Calculated properties

Task: estimate the SevenNet-l3i5 (machine-learned potential) result for BiFeSc4 (space group C2/c).
Answer: shear modulus (Hill average) 17.84 GPa, Young's modulus (Hill average) 47.86 GPa, Poisson's ratio (Hill average) 0.341, longitudinal speed of sound in a polycrystal 3.658 km/s, transverse speed of sound in a polycrystal 1.795 km/s and elastic Debye temperature 213.4 K

Q: What does GGA-PBEsol give for Rb2Na2Pb4Sb3As (space group Cm)?
A: The shear modulus (Hill average) is 10.75 GPa, the Young's modulus (Hill average) is 27.61 GPa, the highest zone-centre vibration of the computed cell is 163.3 cm⁻¹, the energy of mixing from RbNaPb2As2 and RbNaPb2Sb2 in the P3m1 structure is 3.016 meV/atom, the Poisson's ratio (Hill average) is 0.284 and the longitudinal speed of sound in a polycrystal is 2.449 km/s.

Task: estimate the MACE-MPA-0 (machine-learned potential) result for Cu4Pt5Co (space group P4/mmm).
Answer: shear modulus (Hill average) 72.72 GPa, Young's modulus (Hill average) 193.1 GPa, elastic constant C11 320.8 GPa, elastic constant C12 90.42 GPa, elastic constant C13 159.1 GPa and elastic constant C33 224.9 GPa

Task: estimate the PET-OMAD-S (machine-learned potential) result for BaZn2InSn (space group P4/nmm).
Answer: shear modulus (Hill average) 14.88 GPa, Young's modulus (Hill average) 40.35 GPa, elastic constant C11 76.68 GPa, elastic constant C12 24.25 GPa, elastic constant C13 35.41 GPa and elastic constant C33 77.34 GPa

Task: estimate the MACE-MPA-0+D3(BJ) (machine-learned potential) result for ordered Sc0.375Ga0.625N (space group I-4m2).
Answer: shear modulus (Hill average) 58.69 GPa, Young's modulus (Hill average) 155.5 GPa, highest zone-centre vibration of the computed cell 650.2 cm⁻¹, energy of mixing from ScN and GaN in the F-43m structure 81.76 meV/atom, Poisson's ratio (Hill average) 0.325 and longitudinal speed of sound in a polycrystal 6.744 km/s

Task: estimate the PET-OMat-S (machine-learned potential) result for MoW2TaN4 (space group P-6m2).
Answer: shear modulus (Hill average) 221.1 GPa, Young's modulus (Hill average) 553.1 GPa, elastic constant C11 637.5 GPa, elastic constant C12 259.0 GPa, elastic constant C13 194.0 GPa and elastic constant C33 766.0 GPa

Task: estimate the r2SCAN meta-GGA result for Ge (space group P43212).
Answer: shear modulus (Hill average) 55.25 GPa, Young's modulus (Hill average) 128.7 GPa, elastic constant C11 172.5 GPa, elastic constant C12 18.29 GPa, elastic constant C13 27.90 GPa and elastic constant C33 97.69 GPa
As measured, Ge (Fd-3m) has a shear modulus of 54.5 GPa (isotropic aggregate from single-crystal elastic data) and a Young's modulus of 138 GPa.

Q: What does SevenNet-l3i5 (machine-learned potential) give for Co2Ir (space group P-6m2) (remark: not the ground state)?
A: The shear modulus (Hill average) is 88.26 GPa, the Young's modulus (Hill average) is 234.7 GPa, the elastic constant C11 is 365.1 GPa, the elastic constant C12 is 207.9 GPa, the elastic constant C13 is 129.1 GPa and the elastic constant C33 is 403.7 GPa.

Q: What does r2SCAN meta-GGA give for Cs2MgSi (space group Cmcm)?
A: The shear modulus (Hill average) is 5.50 GPa, the Young's modulus (Hill average) is 14.49 GPa, the Poisson's ratio (Hill average) is 0.318, the longitudinal speed of sound in a polycrystal is 2.571 km/s, the transverse speed of sound in a polycrystal is 1.328 km/s and the elastic Debye temperature is 127.0 K.

Task: estimate the PET-OMAD-S (machine-learned potential) result for Al3Cu2Ta3 (space group P3m1).
Answer: shear modulus (Hill average) 47.70 GPa, Young's modulus (Hill average) 126.9 GPa, elastic constant C11 198.9 GPa, elastic constant C12 127.7 GPa, elastic constant C13 50.35 GPa and elastic constant C33 264.7 GPa

Q: What does PET-MAD-S 1.6 (machine-learned potential) give for Zr6SiSb2 (space group P-62m)?
A: The shear modulus (Hill average) is 49.66 GPa, the Young's modulus (Hill average) is 128.7 GPa, the elastic constant C11 is 174.0 GPa, the elastic constant C12 is 75.68 GPa, the elastic constant C13 is 78.02 GPa and the elastic constant C33 is 138.2 GPa.

Q: What does PET-OMat-S+D3(BJ) (machine-learned potential) give for Ga3Al3N2P3As (space group Cm)?
A: The shear modulus (Hill average) is 55.51 GPa, the Young's modulus (Hill average) is 140.3 GPa, the highest zone-centre vibration of the computed cell is 548.5 cm⁻¹, the energy of mixing from Ga6N2P3As and Al6N2P3As in the Cm structure is 8.936 meV/atom, the Poisson's ratio (Hill average) is 0.264 and the Vickers hardness (empirical estimate) is 8.382 GPa.

Task: estimate the PET-OMAD-S (machine-learned potential) result for LiCu3Cl4 (space group I-42m).
Answer: shear modulus (Hill average) 9.34 GPa, Young's modulus (Hill average) 26.28 GPa, elastic constant C11 53.99 GPa, elastic constant C12 43.67 GPa, elastic constant C13 43.88 GPa and elastic constant C33 54.46 GPa

Task: estimate the MACE-MPA-0 (machine-learned potential) result for CrCa2SbO6 (space group P2_1/c).
Answer: shear modulus (Hill average) 82.65 GPa, Young's modulus (Hill average) 209.4 GPa, Poisson's ratio (Hill average) 0.267, longitudinal speed of sound in a polycrystal 7.313 km/s, transverse speed of sound in a polycrystal 4.125 km/s and elastic Debye temperature 597.3 K

Task: estimate the PET-OMat-S (machine-learned potential) result for Li2KSb (space group Pmmn).
Answer: shear modulus (Hill average) 10.49 GPa, Young's modulus (Hill average) 26.06 GPa, Poisson's ratio (Hill average) 0.242, longitudinal speed of sound in a polycrystal 3.449 km/s, transverse speed of sound in a polycrystal 2.012 km/s and elastic Debye temperature 218.8 K

Q: What does HSE06 hybrid DFT give for ordered Cs1.5KLi0.5Bi (space group R-3m)?
A: The shear modulus (Hill average) is 6.01 GPa, the Young's modulus (Hill average) is 15.26 GPa, the elastic constant C11 is 23.35 GPa, the elastic constant C12 is 7.68 GPa, the elastic constant C13 is 2.46 GPa and the elastic constant C33 is 27.17 GPa.